Simulation summary

With r2SCAN+U, we obtain for yttrium chromium fluoride (YCrF5) [No. 14] a bulk modulus B_0 of 26 GPa.
With DFT (r2SCAN), we obtain for LaCo2Ga5 intermetallic [No. 71] an electron occupation of the 5d subshell per lanthanum atom of 2.1, an E_F-referenced center of mass of the occupied La 5d partial DOS of -2.45 eV, an electron occupation of the 4f subshell per lanthanum atom of 0.2, an E_F-referenced center of mass of the occupied La 4f partial DOS of -1.41 eV, an electron occupation of the 3d subshell per cobalt atom of 8.0 and an E_F-referenced center of mass of the occupied Co 3d partial DOS of -1.54 eV.